First-principles data

hexagonal LiIO<sub>3</sub> in P6<sub>3</sub>, No. 173, neutral V<sub>O</sub>, 30-atom host supercell by PBE → largest shift of a host atom 0.287 Å
cubic LiI in Fm-3m, No. 225, (110)-oriented surface, 6.3 Å slab by LAK → electron affinity 2.06 eV; vs experimental value: LiI (Fm-3m): electron affinity 1.4 eV
rhombohedral CNH<sub>6</sub>F in R3m, No. 160, isolated sheet, 3-layer by HSEsol → theoretical smallest direct gap 2.590 eV
ZrO<sub>2</sub>, (010)-cut slab, ~8 Å thick, outermost Zr replaced by Hf by PBE → ionization energy 3.87 eV
orthorhombic SnSiO<sub>4</sub> in Cmmm, No. 65, (010)-oriented surface, 6.4 Å slab by r2SCAN → theoretical smallest direct gap 2.330 eV
orthorhombic Pb<sub>8</sub>AuAg in C222, No. 21 by PBE+D3(BJ) → density of states within about 0.4 eV of the Fermi level 0.465 states/eV per atom, highest zone-centre vibration of the computed cell 128.2 cm⁻¹
NaCl-type BiLu, (001)-oriented surface, 12.3 Å slab by LDA (remark: doubtful: it includes the strain energy of another functional's geometry) → surface energy 0.68 J/m²
orthorhombic GaInAs<sub>2</sub> in Amm2, No. 38 by revTPSS (remark: doubtful: the gap is so narrow that the bands may be crossed or inverted) → theoretical band gap 0.05 eV; vs experimental value: Ga0.5In0.5As (alloy, F-43m): band gap 0.81 eV
B1 CsCl, (110)-oriented surface, 7.3 Å slab by r2SCAN+rVV10 → ionization energy 5.63 eV; vs experimental value: CsCl (Pm-3m): ionisation energy 7.71 eV (photoelectric threshold)
orthorhombic Ga<sub>2</sub>MnTi in Pmmm, No. 47, (110)-oriented surface, 6.6 Å slab by PBEsol → mean distance to the nearest neighbour 2.617 Å, distance between the film's outermost nuclei 4.717 Å, shortest distance between two atoms 2.557 Å
tetragonal MoW<sub>3</sub>O<sub>12</sub> in P4/mmm, No. 123 by PBEsol (remark: doubtful: the gap is so narrow that the bands may be inverted) → electron effective mass 0.21 electron masses
tetragonal Ni<sub>2</sub>PtCoFe<sub>4</sub> in P4/mmm, No. 123 by PBE → density of states within about 0.4 eV of the Fermi level 0.853 states/eV per atom, spin polarisation near the Fermi level -38.72 %, largest spin moment on one atom 2.642 μB
rhombohedral YLaGeI<sub>2</sub> in R3m, No. 160, isolated sheet, 2-layer by revPBE (remark: doubtful) → electron affinity 4.57 eV
SnCuS2 in P4mm, sheet, 3 layers by rev-vdW-DF2 (remark: doubtful: the k-mesh, or the interpolation on it, may be too coarse) → density of states within about 0.2 eV of the Fermi level 0.384 states/eV per atom
trigonal WTiN in P3m1, No. 156 by PBE → lattice constant a 3.006 Å, lattice constant c 4.707 Å
AlIn3As2Sb2 in Fmm2 by r2SCAN+D3(BJ) (remark: doubtful: it includes the strain energy of another functional's geometry) → energy of mixing from In2AsSb and Al2AsSb in the P-4m2 structure 1.685 meV/atom